1. Sc₃Zr₂TaN₆ (C2/m): DFT-r2SCAN E_form -2.0 eV per atom
2. Ca3Cr3(PO4)4 (P-1): r²SCAN+U stiffness matrix element C44 38.1 GPa, stiffness matrix element C55 40.8 GPa, stiffness matrix element C66 41.7 GPa, stiffness matrix element C14 2.0 GPa, stiffness matrix element C15 -2.8 GPa, stiffness matrix element C16 -26.7 GPa
3. Y₅PdCu₄ (P4/mmm): DFT-r2SCAN distance between the nearest yttrium and copper atoms 3.00 Å, distance between the nearest yttrium and palladium atoms 3.02 Å
4. Rb₂CrCl₄F₂ (Fmmm): r²SCAN+U+rVV10 shifted to the HSE06 gap long-wavelength refractive index 1.77, ε_∞ 3.13, refractive index n (λ = 589 nm) 1.84, long-wavelength birefringence 0.165, 589 nm birefringence 0.224, direct absorption edge (α = 1 μm⁻¹) 2.72 eV
5. La₂SiTe (P6₃/mmc): r²SCAN+rVV10 unscreened plasma frequency 0.72 eV, square root of the mean-square Fermi velocity 3.26 ×10⁵ m/s, ρ_0λ product 345 ×10⁻¹⁶ Ω m², minimum plasma frequency 0.46 eV, plasma frequency along the direction where it is highest 0.81 eV, ρ_0λ along the best axis 291 ×10⁻¹⁶ Ω m²
6. CaYAsSe (R3m): r²SCAN+rVV10 m_e* (DOS) 0.88 m₀, effective density of states in the conduction band at 300 K 2.1e+19 cm⁻³, energy separation between the two lowest conduction bands 2.76 eV, hole effective mass 0.50 m₀, density of states effective mass of holes 0.78 m₀, effective density of states in the valence band at 300 K 1.7e+19 cm⁻³
7. KCoScCl₆ (C2): DFT-HSE06 calculated energy gap 4.5 eV
8. Mg3NiPt2In3 (P-62m): DFT-r2SCAN size of the Ni NMR quadrupolar coupling C_Q 12.2 MHz, highest NQR transition frequency for Ni 6.08 MHz, EFG V_zz (In) -7.35 ×10²¹ V/m², η_Q(In) 0.47, size of the In NMR quadrupolar coupling C_Q 137 MHz, highest NQR transition frequency for In 22.5 MHz